Computed values

Cd2InAsS2 (Cmc21) was studied in HSE06, where its theoretical bandgap equals 0.60 eV.
Within HSE06, AlSn₂Ge₂TaO₁₂ (Cmm2) is found to have a theoretical bandgap of 3.69 eV.
AlB₃N₄ (P4̄3m) was studied in HSE06, where its theoretical bandgap equals 4.95 eV.
Within r2SCAN, Zn2Sb3As (P41) is found to have a theoretical bandgap of 0.81 eV.
Within r2SCAN+rVV10, CsRbMgHg₂Te₄ (Ima2) is found to have a theoretical bandgap of 1.71 eV.
LiSiON (Pca21) was studied in GW (G0W0 from r2SCAN), where its theoretical bandgap equals 8.33 eV.
BaCd2Zn2Se4S (P-4m2) was studied in r2SCAN+rVV10, where its theoretical bandgap equals 1.81 eV.
Within HSE06, CuPtCl₄ (Pbam) is found to have a theoretical bandgap of 2.34 eV.
LiBeSb (R3m) was studied in HSE06, where its theoretical bandgap equals 1.50 eV.
RaSiI (I4̄2m) (NM calculation) was studied in r2SCAN, where its theoretical bandgap equals 1.96 eV.
SrBi3 (C2/m) was studied in r2SCAN, where its theoretical bandgap equals 0.00 eV. Experimentally, SrBi3 (L1_2, Pm-3m) has a band gap of 0 eV (a metal, no gap).
Ag₂S₃ (Fdd2) was studied in DD-r2SCANH with spin-orbit coupling, where its theoretical bandgap equals 1.88 eV.
BaAl4SnTe8 (C2) was studied in r2SCAN, where its theoretical bandgap equals 1.97 eV.
Within r2SCAN, CsRbHfO₃ (P2₁/m) is found to have a theoretical bandgap of 4.45 eV.
Bi₁₂TiO₂₀ (I23) was studied in HSE06, where its theoretical bandgap equals 3.64 eV. Experiment gives Bi12TiO20 (I23) a band gap of 3.1 eV (sillenite, single crystal).
Within HSE06, TlAcO₃ (P2₁/m) is found to have a theoretical bandgap of 2.42 eV.